First-principles data

| crystal | space group | theory | bulk elastic modulus [GPa] |
|---|---|---|---|
| tetragonal Zr₂Ti₂BiSb | I4mm, tetragonal | GGA-PBEsol | 120 |
| tetragonal ZrTa₂Al₄ | I4/mmm, tetragonal | PET-OMat-S (machine-learned potential) | 128 |
| rhombohedral VRu₃Te₆ | R-3, rhombohedral | r²SCAN | 84 |
| Pb3GeSe4 | C2/m | r²SCAN+rVV10 | 24 |
| hexagonal KBaSb | P6₃/mmc, hexagonal | AM05 | 25 |
| monoclinic La₄NiPd₃Zn₂ | Cm, monoclinic | GGA-PBEsol | 84 |
| Mg3Ag4Al | I4/mmm | HSE | 73 |
| tetragonal Cs₂MgSnTe₄ | I-42m, tetragonal | GGA-PBEsol | 17 |
| hexagonal Mg₂RhAl₃ | P6₃/mmc, hexagonal | PET-OMat-S (machine-learned potential) | 93 |
| Ga5P2Sb3 | R3m | PET-OMAD-S (machine-learned potential) | 58 |
| rhombohedral Cu₃Al₄ | R-3m, rhombohedral | PET-OMat-S (machine-learned potential) | 102 |
| rhombohedral LaY₂Fe₉ | R-3m, rhombohedral | MACE-MPA-0 (machine-learned potential) | 108 |
| monoclinic Cd₂Zn₂Te₃S | Cm, monoclinic | PET-MAD-S 1.6+D3(BJ) (machine-learned potential) | 48 |
| hexagonal ScAgZn₄ | P6₃mc, hexagonal | PET-OMat-S (machine-learned potential) | 79 |
| monoclinic Sc₃GaAl₂N₆ | Cm, monoclinic | GGA-PBEsol | 162 |
| rhombohedral Mn₅Te₆ | R-3, rhombohedral | PET-OMat-S (machine-learned potential) | 39 |
| orthorhombic Y₃Cu₃Al₂In | Amm2, orthorhombic | PET-OMat-S (machine-learned potential) | 78 |
| CoNi2Cu | I4/mmm | SevenNet-l3i5 (machine-learned potential) | 228 |
| orthorhombic HfTi₂Pt₂NiAl₃ | Amm2, orthorhombic | r²SCAN | 167 |
| tetragonal Sr₂NiH₅ | I4mm, tetragonal | GGA-PBEsol | 47 |
| AgAl5Se8 | P-42m | GGA-PBEsol | 37 |
| tetragonal Ga₂SnBi₂ | I4/mmm, tetragonal | r²SCAN | 51 |
| SrPd2As4 | I4/mmm | HSE | 78 |
| hexagonal Ag₃CuIn₃ | P6₃/mmc, hexagonal | PET-OMAD-S (machine-learned potential) | 72 |